DFT results

| compound | space group | system | method | remark | result |
|---|---|---|---|---|---|
| Ca6 F1 O5 | C2/m | (010) surface, 10.1 Å slab | HISS | doubtful: it includes the strain energy of another functional's geometry | surface energy 1.03 J/m² |
| Ge2 La3 Pt4 | C2/m | (001) surface, 16.5 Å slab | r2SCAN meta-GGA | - | mean distance to the nearest neighbour 2.645 Å; distance between the film's outermost nuclei 14.01 Å; shortest distance between two atoms 2.400 Å |
| Co3 Cu1 | P4/mmm | - | DFT (PBEsol) | - | density of states within about 0.4 eV of the Fermi level 1.099 states/eV per atom; spin polarisation near the Fermi level -64.65 %; largest spin moment on one atom 1.639 μB |
| Pt4 Sr3 Y2 | C2/m | - | r2SCAN meta-GGA | - | density 8.180 g/cm³; mean distance to the nearest neighbour 2.910 Å; lattice constant a 10.65 Å; lattice constant b 3.970 Å; lattice constant c 12.14 Å; β of the conventional cell 105.1 ° |